Computed values

ordered BeSe0.4Te0.6 (space group I-4m2, no. 119), at 3 GPa
functional: r2SCAN meta-GGA
remark: without LO-TO splitting
highest Γ-point phonon frequency: 585 cm-1